DFT results

orthorhombic CaCu$_3$O$_4$ [Cmmm, no. 65], $\mathrm{Sb_{Ca}}$ center, substituted fraction x = 1/4 / BEEF-vdW (remark: doubtful: the moment doesn't fit the electron count, so bands are partly filled on this k-mesh) / net spin magnetic moment per cell 1.35 μB / maximum local spin moment 0.295 μB
monoclinic Ag$_2$Al$_2$S$_3$Se [C2, no. 5], $\mathrm{Sb_{S}}$ center (site 1 of 2), substituted fraction x = 1/12 / DSH / net spin magnetic moment per cell 1 μB
monoclinic Y$_2$CrMnO$_6$ [P2$_1$/c, no. 14], $\mathrm{Cr_{Y}}^{×}$ center, 40-atom host supercell / DFT (PBEsol) (remark: not the ground state) / net spin magnetic moment per cell 31 μB / maximum local spin moment 3.334 μB
HfTi2O6 [Cm], neutral Ti vacancy (site 2 of 2), 36-atom cell / DFT (PBEsol) (remark: doubtful: the moment doesn't fit the electron count, so bands are partly filled on this k-mesh) / net spin magnetic moment per cell 3.795 μB / maximum local spin moment 0.537 μB
Mg5Ni3O8 [R-3m], neutral Mg vacancy (site 1 of 3), 32-atom cell / DFT (r2SCAN) / net spin magnetic moment per cell 9.998 μB / maximum local spin moment 1.631 μB
tetragonal FeIr$_6$Pt [P4/mmm, no. 123], $\mathrm{Vac_{Ir}}^{×}$ center (next to 2 Fe, 8 Ir and 2 Pt), 32-atom host supercell / HISS (remark: doubtful) / net spin magnetic moment per cell 13.85 μB
MgSc2MoO6 [R3], neutral Mg-on-Sc antisite (site 1 of 2), 40-atom cell / DFT (r2SCAN) / net spin magnetic moment per cell 7 μB / maximum local spin moment 1.186 μB
tetragonal MgCdZnO$_3$ [P-4m2, no. 115], $\mathrm{Vac_{Zn}}^{×}$ center, 48-atom host supercell / DFT (PBEsol) / net spin magnetic moment per cell 2 μB / maximum local spin moment 0.357 μB